CuFe2Pt (No. 139) by r2SCAN -> field gradient Vzz (Fe) 4.42 ×10²¹ V/m², field gradient's asymmetry (Fe) 0.00, field gradient Vzz (Cu) 1.63 ×10²¹ V/m², field gradient's asymmetry (Cu) 0.00, quadrupole coupling size (Cu) 8.66 MHz, highest NQR line (Cu) 4.33 MHz
YNi2Sn2 (I4/mmm) by r2SCAN -> mean interband ε2 from 800 to 2500 nm 19
Br8KTcTl2 (No. 10) by r2SCAN+rVV10 -> magnetic moment 0.2 μB per atom
Ba5Ni4O21Y8 (No. 87) by r2SCAN+U -> mean Bader basin volume (Ba) 23.0 Å³, mean Bader basin volume (Y) 12.1 Å³, mean Bader basin volume (Ni) 9.6 Å³, mean Bader basin volume (O) 13.6 Å³